Computed values

1. Ti₂TaN₃ (I4/mmm): PET-OMAD-S (machine-learned potential) lowest zone-center optical phonon frequency (negative if imaginary) -68.08 cm-1
2. indium(II) selenide (C2/m), (100)-plane biaxial strain: +1.5%, cell clamped out of plane: r²SCAN+D3(BJ) (remark: doubtful: it relaxed to a cell whose proportions differ from the given one's by over 8%) lowest zone-center optical phonon frequency (negative if imaginary) 63.31 cm-1
3. ZrAuAl (F-43m): LDA lowest zone-center optical phonon frequency (negative if imaginary) 200.9 cm-1
4. Pb4CdSTe4 (R-3m), +3% uniaxial strain along [1-100]: r²SCAN lowest zone-center optical phonon frequency (negative if imaginary) -26.10 cm-1
5. TaSe2 (R-3m), +2% biaxial strain in the (0001) plane: HSE06+D3(BJ) lowest zone-center optical phonon frequency (negative if imaginary) 155.8 cm-1
6. Rb₂PbGeBr₆ (R-3), under 3 GPa pressure: r²SCAN lowest zone-center optical phonon frequency (negative if imaginary) 12.38 cm-1, ε∞ (isotropic average) 5.122, polarization-averaged long-wavelength refractive index 2.263
7. ZrWCoSi₂ (I-4m2), biaxial ε∥ = -3%, (110) plane: GGA-PBEsol lowest zone-center optical phonon frequency (negative if imaginary) 90.56 cm-1
8. CaCuAl (P4/nmm): PET-MAD-S 1.6 (machine-learned potential) lowest zone-center optical phonon frequency (negative if imaginary) 127.7 cm-1
9. KSrSb (P6₃/mmc): PET-OMAD-S (machine-learned potential) lowest zone-center optical phonon frequency (negative if imaginary) 66.31 cm-1, average lattice thermal conductivity at 300 K 1.530 W/m-K, κL (⊥ c, 300 K) 1.499 W/m-K, lattice thermal conductivity in the c direction at 300 K 1.593 W/m-K, lattice thermal conductivity (κxx + κyy + κzz)/3 at 300 K with one isotope per element 1.537 W/m-K
10. Na2LaBiS4 (P2/m): r²SCAN lowest zone-center optical phonon frequency (negative if imaginary) 39.99 cm-1, ε∞ (isotropic average) 5.968, polarization-averaged long-wavelength refractive index 2.443
11. Na₂Hf₂O₅ (C2/m), uniaxial strain ε = +0.75% along [100]: r²SCAN lowest zone-center optical phonon frequency (negative if imaginary) 40.70 cm-1, ε∞ (isotropic average) 2.890, polarization-averaged long-wavelength refractive index 1.700
12. Cd₅SSeTe₃ (R3m), at the lattice parameters of Hg₅SSeTe₃: r²SCAN lowest zone-center optical phonon frequency (negative if imaginary) 21.78 cm-1
13. Kr (P63/mmc): r²SCAN+D3(BJ) lowest zone-center optical phonon frequency (negative if imaginary) 23.79 cm-1
14. SnGe₅Si₂ (Cmm2), biaxial ε∥ = +4.5%, (001) plane: GFN1-xTB (tight binding) lowest zone-center optical phonon frequency (negative if imaginary) 59.95 cm-1
15. B₃PAsSb (Cm): r²SCAN lowest zone-center optical phonon frequency (negative if imaginary) 155.3 cm-1, average lattice thermal conductivity at 300 K 152.3 W/m-K, lattice thermal conductivity (κxx + κyy + κzz)/3 at 300 K with one isotope per element 176.0 W/m-K
16. Co₄Ti₃Fe (Im-3m), at the lattice parameters of Co₄Mn₃Fe: SevenNet-l3i5 (machine-learned potential) lowest zone-center optical phonon frequency (negative if imaginary) -98.59 cm-1
17. Hg₄SSe₂Te (I-42m): r²SCAN lowest zone-center optical phonon frequency (negative if imaginary) 14.83 cm-1
18. W₃N (P6₃22): r²SCAN lowest zone-center optical phonon frequency (negative if imaginary) 105.0 cm-1
19. Y₃Sc₂InN₆ (C2/m): MACE-MPA-0 (machine-learned potential) lowest zone-center optical phonon frequency (negative if imaginary) 80.43 cm-1
20. CaAuGe (P-6m2), at the lattice parameters of BaAuGe: HSE lowest zone-center optical phonon frequency (negative if imaginary) 34.49 cm-1
21. InGa₅As₆ (P3m1): GGA-PBEsol lowest zone-center optical phonon frequency (negative if imaginary) 33.22 cm-1, average lattice thermal conductivity at 300 K 16.10 W/m-K, κL (⊥ c, 300 K) 18.44 W/m-K, lattice thermal conductivity (κxx + κyy + κzz)/3 at 300 K with one isotope per element 16.27 W/m-K
22. silver tantalate (C2/m), biaxial ε∥ = +0.8%, (010) plane: r²SCAN lowest zone-center optical phonon frequency (negative if imaginary) 35.42 cm-1, ε∞ (isotropic average) 4.678, polarization-averaged long-wavelength refractive index 2.163
23. Y6Pd2LiHg3 (I4mm): MACE-MPA-0 (machine-learned potential) lowest zone-center optical phonon frequency (negative if imaginary) 43.77 cm-1
24. ZnBiAsSe (R3m), at the lattice parameters of ZnInAsSe: GGA-PBEsol lowest zone-center optical phonon frequency (negative if imaginary) 33.58 cm-1
25. CoPt₂Cu (P4/mmm): EAM (force field) lowest zone-center optical phonon frequency (negative if imaginary) 79.35 cm-1
26. Zr₂W (C2/m): GGA-PBEsol lowest zone-center optical phonon frequency (negative if imaginary) 77.84 cm-1
27. Mg2AuZn3 (R-3m): PET-OMat-S (machine-learned potential) lowest zone-center optical phonon frequency (negative if imaginary) 39.37 cm-1
28. PbWF₆ (R-3): r²SCAN lowest zone-center optical phonon frequency (negative if imaginary) 70.30 cm-1
29. Cd₂MnI₅Cl (Cm), +3% [100] uniaxial strain, lateral dimensions fixed: r²SCAN+rVV10 lowest zone-center optical phonon frequency (negative if imaginary) 37.50 cm-1
30. anti-ThCr2Si2-type Gd₂BiO₂: CHGNet 0.3.0 (machine-learned potential) lowest zone-center optical phonon frequency (negative if imaginary) 37.39 cm-1
31. MgYScPt₂ (I-4m2), biaxial ε∥ = +0.5%, (001) plane: PET-OMat-S (machine-learned potential) lowest zone-center optical phonon frequency (negative if imaginary) 61.54 cm-1
32. SrLaZn₂Si₂ (P-3m1): MACE-MPA-0 (machine-learned potential) lowest zone-center optical phonon frequency (negative if imaginary) 84.93 cm-1